According to r2SCAN meta-GGA, K2HfIrO6 in Fm-3m has a ρ$_{calc}$ of 7.09 g/cm³, a formation energy with respect to competing phases of -33 meV/atom, a cohesive energy of 5.30 eV atom⁻¹ and an electronic density of states at the Fermi level N(E$_{F}$) of 0.11 per eV per atom. At the r2SCAN+rVV10 level, KInBr2 in R-3m shows a computed min. direct gap of 2.97 eV.